First-principles data

Task: estimate the r2SCAN+rVV10 result for a free-standing (100) film of 6 cation layers cut from monoclinic (P21/c) HfO2 (with 1 × (O added as a peroxide) on each face per 27 Å² cell) (remark: not checked against measurements).
Answer: mean Bader charge of the cations in cation layer 1 from the higher-vacuum-level face 2.57 e, mean Bader charge of the cations in cation layer 2 from the higher-vacuum-level face 2.64 e, mean Bader charge of the cations in cation layer 3 from the higher-vacuum-level face 2.65 e, mean Bader charge of the cations in cation layer 4 from the higher-vacuum-level face 2.65 e, mean Bader charge of the cations in cation layer 5 from the higher-vacuum-level face 2.64 e and mean Bader charge of the cations in cation layer 6 from the higher-vacuum-level face 2.58 e

Task: estimate the r2SCAN+rVV10 result for an unsupported 4-cation-layer (101) slab cleaved from ferroelectric o-Hf0.5Zr0.5O2 (Pca21) (polar c axis, layer-by-layer Hf/Zr ordering, no adsorbates) (remark: not checked against measurements).
Answer: mean Bader charge of the cations in cation layer 1 from the face the polarization points toward 2.57 e, mean Bader charge of the cations in cation layer 2 from the face the polarization points toward 2.65 e, mean Bader charge of the cations in cation layer 3 from the face the polarization points toward 2.66 e and mean Bader charge of the cations in cation layer 4 from the face the polarization points toward 2.58 e